At the r2SCAN + transition-state theory with a kT/h prefactor level, a Si DB with three O nearest neighbours near the Si(001)/SiO<sub>2</sub> interface (model #3) (3.6 Å into the amorphous SiO2 from interface 2, total charge 0, reaction: Si-H + H′2 → Si-H′ + HH′) (remark: one path at one site in one model; the same calculation in HSE06 missed its lab check) shows a log10 of the forward rate constant (s⁻¹) from the ZPE-corrected barrier at 125 °C of -16.5, a log10 of the forward rate constant (s⁻¹) from the ZPE-corrected barrier at 400 °C of -4.3, a log10 of the ZPE-corrected reverse rate constant in s⁻¹ at 125 °C of -21.1 and a log10 of the ZPE-corrected reverse rate constant in s⁻¹ at 400 °C of -7.0.
At the DFT-r2SCAN level, an O atom (bonded to 2 In and 1 Ga; 3.28 Å from the defect) at an O vacancy holding one H (charge -1; as H on metal; the missing O was bonded to 2 In and 1 Ga; nearest metals Zn at 1.7 Å, In at 2.0 Å, In at 2.5 Å, Zn at 3.0 Å and Ga at 3.5 Å) in InGaZnO<sub>4</sub> (amorphous, quench rate = 270 K/ps) (remark: not checked against measurements; a learned potential made the glass; it may ionize in a larger cell; metals trap two of the electrons, and in HSE06 such forms are almost never as stable as charge +1; without the cell's charged background, about 0.2 eV higher per unit of positive charge; with the core hole its sign may differ) shows an initial-state oxygen 1s core-electron binding energy minus its mean value in the film without defects of 0.13 eV and a change in the atom's initial-state O 1s binding energy on introducing the defect of 0.06 eV.